Computed values

PBEsol run on ordered Cd₀.₂₅Mg₀.₇₅Se₀.₅S₀.₅ (Pm), SL with (m, n) = (2, 2) finished: heat of formation = -1.13 eV/atom
r2SCAN run on Mo1 Se1 Te1, two-dimensional (2D) nanosheet, 2L, θ = 180°, Te atop Mo (remark: doubtful) finished: ionization potential = 5.68 eV
PBE run on ordered CdTe₀.₂₅S₀.₂₅Se₀.₅ (P2/m), SL with (m, n) = (2, 2) finished: calculated density = 6.331 g/cc, mean nearest-neighbour (NN) spacing = 2.708 Å, unit-cell parameter a = 7.425 Å, unit cell dimension b = 4.036 Å, lattice constant c = 13.59 Å, cell angle beta (conventional cell) = 98.66 deg
PBEsol run on ordered Cs₀.₅Rb₀.₅AuTe (Pmm2), SL with (m, n) = (1, 1) finished: calculated density = 6.469 g/cc, mean nearest-neighbour (NN) spacing = 2.962 Å, unit-cell parameter a = 5.282 Å, unit cell dimension b = 5.823 Å, lattice constant c = 7.240 Å, average distance between Rb and its 12 nearest neighbours = 3.900 Å
PBEsol run on rock-salt cesium bromide (Fm3̄m) finished: ε_∞ (isotropic average) = 2.652, long-wavelength refractive index n_∞ averaged over polarisation directions = 1.629, signed birefringence (n_ε − n_ω) = 0.000 [lab value: CsBr (Pm-3m): electronic permittivity 2.78 (square of refractive index); CsBr (phase not stated): refractive index 1.698 (at 589 nm, 8-coordinate polymorph)]
rev-vdW-DF2 run on boron phosphide (BP), two-dimensional (2D) nanosheet finished: electron affinity χ = 4.33 eV
mBJ run on As2 I2 S1 Se1 (Pmn2₁) finished: electron band mass = 0.29 m0
PBEsol run on ordered Zr₀.₅Ti₀.₅SiN₂O (P1), SL with (m, n) = (1, 1) finished: hole effective mass m_h* harmonically averaged over directions = 1.844 m0